Simulation summary

Q: What does r2SCAN on HSE06 geometries give for antimony substituting for nitrogen in beta-silicon nitride (P6₃/m) (charge -3, spin 1/2, on the N site with 3 Si at a mean 1.74 Å, about C1 symmetry, nucleus: Si with 2 N at 1.78 to 1.79 Å, 1 Sb at 2.39 Å and 1 Si at 2.40 Å, 2.39 Å from the atom with the most spin) (remark: this charge is never the stable one; the isotropic part lacks core polarization)?
A: The isotropic hyperfine constant a(²⁹Si) is -105 MHz and the ²⁹Si anisotropic hyperfine parameter b (with A∥ = a + 2b) is -7.50 MHz.

Q: What does r2SCAN on HSE06 geometries give for interstitial Co in 4H-SiC (P63mc) (4H polytype, charge +1, spin 1, about C3v symmetry, nucleus: Si with 4 C at 1.88 to 1.90 Å, 3.78 Å from the atom with the most spin, mean of 3 alike) (remark: the isotropic part lacks core polarization)?
A: The isotropic hyperfine constant a(²⁹Si) is -7.45 MHz and the ²⁹Si anisotropic hyperfine parameter b (with A∥ = a + 2b) is -0.78 MHz.

Task: estimate the DD-PBE0 on HSE06 geometries result for tungsten at a substitutional site in silicon (charge 0, spin 1, about Td symmetry, nucleus: Si with 3 Si at 2.36 Å and 1 W at 2.45 Å, 2.45 Å from the atom with the most spin, mean of 4 alike) (remark: the isotropic part lacks core polarization).
Answer: isotropic hyperfine constant a(²⁹Si) 28.2 MHz and ²⁹Si anisotropic hyperfine parameter b (with A∥ = a + 2b) 0.86 MHz

Q: What does PBEsol on HSE06 geometries give for zirconium substituting for silicon in alpha-quartz silica (P3₂21) (charge -1, spin 1/2, about C2 symmetry, nucleus: Si with 4 O at 1.60 to 1.62 Å, 4.96 Å from the atom with the most spin, mean of 2 alike) (remark: a lower, rearranged state exists; the isotropic part lacks core polarization)?
A: The isotropic hyperfine constant a(²⁹Si) is -12.3 MHz and the ²⁹Si anisotropic hyperfine parameter b (with A∥ = a + 2b) is -0.23 MHz.

Task: estimate the r2SCAN on HSE06 geometries result for titanium substituting for silicon in disilicon dinitride oxide (Cmc2₁) (charge -1, spin 1/2, about C1 symmetry, nucleus: Si with 1 O at 1.64 Å and 3 N at 1.67 to 1.74 Å, 3.09 Å from the atom with the most spin) (remark: the isotropic part lacks core polarization).
Answer: isotropic hyperfine constant a(²⁹Si) -40.6 MHz and ²⁹Si anisotropic hyperfine parameter b (with A∥ = a + 2b) -1.84 MHz